Calculated properties

formula, system, method, remark, result
the reaction MoOCl4* → MoOCl3* + Cl* on Mo(110) precovered with 5.3 NH per nm², 1.12 nm² cell, optB88-vdW//rev-vdW-DF2, "the same calculation in rev-vdW-DF2 missed its lab check on clean surfaces' barriers; the layer rearranges into a higher form than its reference, and a lower one may exist; a pose with a barely broken bond is lower; an adsorbed state may be short-lived; it may split as it lands; no saddle, as the path falls straight to the products", energy barrier of the proposed pathway from the adsorbed reactant 0.03 eV
O₃* dissociation to O₂* + O* on Cl/Rh(111) with 4.0 Cl atoms/nm², cell cross-section 1.01 nm^2, optB88-vdW//rev-vdW-DF2, "the same calculation in rev-vdW-DF2 missed its lab check on clean surfaces' barriers; an adsorbed state may be short-lived; it may split as it lands; a stray imaginary mode, so a lower structure may lie near; no saddle was found on the path", energy barrier of the proposed pathway from the adsorbed reactant 0.09 eV
elementary step Ru(cyclo[C(CHCH₃)CHCHCHCHCH])(CHD)* → Ru(CHD)* + cyclo[C(CHCH₃)CHCHCHCHCH]* over Ru(101̄1), "chd: 1,3-cyclohexadiene", r²SCAN+rVV10//rev-vdW-DF2, "the same calculation in rev-vdW-DF2 missed its lab check; no saddle, and the path may rise further", energy barrier of the proposed pathway from the adsorbed reactant 0.19 eV
the reaction Ni(acac)2* → Ni(acac)* + acac* on Ni(111), acac: acetylacetonate, optB88-vdW//rev-vdW-DF2, "the same calculation in rev-vdW-DF2 missed its lab check; close to its periodic image, so may depend on the cell's size; no saddle, and the path may rise further", "energy barrier of the proposed pathway from the adsorbed reactant 0.52 eV; top of the proposed energy profile, with the gas-phase reactant as the zero of energy -1.66 eV"
reaction Ni(CH₃C(O)CC(CH₃)O)* → Ni* + CH₃C(O)CC(CH₃)O* on Al/Ni-terminated NiAl(110), -, optB88-vdW//rev-vdW-DF2, the same calculation in rev-vdW-DF2 missed its lab check; no saddle was found on the path, energy barrier of the proposed pathway from the adsorbed reactant 0.36 eV
reaction Al(Cp)* → Al* + (Cp)* on Al-terminated θ-CuAl2(001), -, optB88-vdW//rev-vdW-DF2, the same calculation in rev-vdW-DF2 missed its lab check; no saddle was found on the path, "energy barrier of the proposed pathway from the adsorbed reactant 0.60 eV; top of the proposed energy profile, with the gas-phase reactant as the zero of energy -0.69 eV"
SiHF₂* → SiF₂* + H* on the Si-terminated tetragonal MoSi₂(112) surface, -, r²SCAN+rVV10//rev-vdW-DF2, "the same calculation in rev-vdW-DF2 missed its lab check; no saddle, as the path falls straight to the products", energy barrier of the proposed pathway from the adsorbed reactant 0.35 eV
decomposition of surface-bound SiH₃SiH₂ to surface-bound SiH₃ and SiH₂ on silicon-terminated CoSi₂(111), -, r²SCAN+rVV10//rev-vdW-DF2, the same calculation in rev-vdW-DF2 missed its lab check; a bond is so stretched that an adsorbate may be little more than its pieces; no saddle was found on the path, energy barrier of the proposed pathway from the adsorbed reactant 0.05 eV
the reaction Al(C2H5)2* → Al(C2H5)* + C2H5* on Al-terminated Al3Ti(110), -, r²SCAN+rVV10//rev-vdW-DF2, "the same calculation in rev-vdW-DF2 missed its lab check; no saddle, as the path falls straight to the products; the top lies below the separated reactants or products", energy barrier of the proposed pathway from the adsorbed reactant -0.04 eV
reaction Al(EtCp)I* → Al(EtCp)* + I* on Al/Ir-terminated IrAl(110), -, optB88-vdW//rev-vdW-DF2, "the same calculation in rev-vdW-DF2 missed its lab check; the barrier may be far too high, as the path may not begin at the reactant's lowest pose; no saddle, as the path falls straight to the products", energy barrier of the proposed pathway from the adsorbed reactant 0.36 eV
the reaction CoI* → Co* + I* on Al/Co-terminated CoAl(110), -, rev-vdW-DF2, "this method missed its lab check; the program warned about an electronic state; no saddle, as the path falls straight to the products", energy barrier of the proposed pathway from the adsorbed reactant 0.14 eV
reaction Ni(dmap)* → Ni* + dmap* on Si-terminated NiSi2(111), dmap: 1-dimethylamino-2-propoxide, optB88-vdW//rev-vdW-DF2, the same calculation in rev-vdW-DF2 missed its lab check; no saddle was found on the path, energy barrier of the proposed pathway from the adsorbed reactant 0.56 eV
the reaction Ir(cyclo[CCHCHCHCH])(cod)* → Ir(cod)* + cyclo[CCHCHCHCH]* on Ir(211), "cod: 1,5-cyclooctadiene", optB88-vdW//rev-vdW-DF2, "the same calculation in rev-vdW-DF2 missed its lab check; no saddle, and the path may rise further", energy barrier of the proposed pathway from the adsorbed reactant 0.60 eV
NbH₃(a) → NbH₂(a) + H(a) on the Si-terminated (101̄2) face of NbSi₂, -, rev-vdW-DF2, "this method missed its lab check; the surface itself rearranges; no saddle, and the path may rise further", energy barrier of the proposed pathway from the adsorbed reactant 0.09 eV
surface reaction AlHBr* → AlBr* + H* on the Al-terminated γ-TiAl(110) surface, -, RPBE//rev-vdW-DF2, no saddle was found on the path, energy barrier of the proposed pathway from the adsorbed reactant 0.15 eV
SiClI₂* → SiClI* + I* on Si-terminated TiSi(210) (b < c < a), -, RPBE//rev-vdW-DF2, "no saddle, as the path falls straight to the products", energy barrier of the proposed pathway from the adsorbed reactant 0.08 eV